{"compound": "cubic chromium nitride", "system": "(210) surface, top layer CrN, then CrN", "method": "r2SCAN", "surface energy [J/m²]": 2.47}
{"compound": "CaCu2O3", "space_group": "Pmmn", "system": "(110) surface, top layer a half layer of O, then Cu, O and Ca", "method": "r2SCAN", "surface energy [J/m²]": 1.03}
{"compound": "C4H12N2O10P2V2", "space_group": "P2_1/c", "system": "(001) surface, top layer a half layer of H, then 2 H and VO", "method": "r2SCAN+U+rVV10", "surface energy [J/m²]": 0.66}
{"compound": "ZrCr5P3", "space_group": "P21/m", "system": "(100) surface, ending in Cr over P", "method": "r2SCAN", "surface energy [J/m²]": 1.86}
{"compound": "TiW", "space_group": "P2_1/m", "system": "(011) surface, top layer Ti, then W", "method": "r2SCAN", "surface energy [J/m²]": 2.83}
{"compound": "CaMnSi", "space_group": "P4/nmm", "system": "(001) surface, top layer Ca, then Si", "method": "r2SCAN", "surface energy [J/m²]": 0.51}
{"compound": "CoC8O4F4·4H2O", "space_group": "P-1", "system": "(1-10) surface, top layer H, then OH, a half layer of O, H and F", "method": "r2SCAN+U+rVV10", "surface energy [J/m²]": 0.25}
{"compound": "ScMnRh2", "space_group": "P4/mmm", "system": "(001) surface, ending in half a plane of Rh over ScMn", "method": "r2SCAN", "surface energy [J/m²]": 2.11}
{"compound": "CaZn2", "space_group": "Imma", "system": "(101) surface, top layer Ca, then 2 Zn", "method": "r2SCAN", "surface energy [J/m²]": 1.10}
{"compound": "CdAl4O7", "space_group": "C2/c", "system": "(100) surface, top layer a half layer of CdO, then AlO2", "method": "r2SCAN", "surface energy [J/m²]": 1.24}
{"compound": "Ruddlesden-Popper distrontium iridium tetroxide", "system": "(001) surface, top layer O, then Sr", "method": "r2SCAN", "surface energy [J/m²]": 0.68}
{"compound": "Cs3MgH5", "space_group": "I4/mcm", "system": "(100) surface, top layer Cs, then 2 H", "method": "r2SCAN", "surface energy [J/m²]": 0.19}